Calculated properties

Q: What does PBEsol ΔSCF on r²SCAN+rVV10 geometries give for a surface Al atom (bonded to 6 Al, and to N of the adsorbate; 1.3 Å below the adsorbate-free surface's top heavy atom; one of 2 alike) beside reacted NF3 (split into N (on Al) and 3 × F (on Al)) on uncovered (111) face of aluminum (adsorbed at an areal density of 0.91/nm²) (remark: its lab check passed, but had no case like this; other products may be lower)?
A: The core-level Al 2p3/2 binding energy (from the Fermi level, calibrated to one measured line) is 72.90 eV and the core-level Al 2p3/2 binding-energy shift (relative to the substrate's own line) is 0.26 eV.